CaCl2-type calcium dibromide, +2.4% biaxial strain in the (100) plane; PBE+SOC; average electron effective mass: 0.80 mₑ
Al₂GaN₃ (C222), at 7.5 GPa; DFT-LDA; average electron effective mass: 0.37 mₑ
CaHf₂O₆Pb (I4̄2m); r2SCAN+rVV10 (remark: doubtful); average electron effective mass: 0.45 mₑ
Cd3HgS2Se2 (Pm); GLLB-SC; average electron effective mass: 0.09 mₑ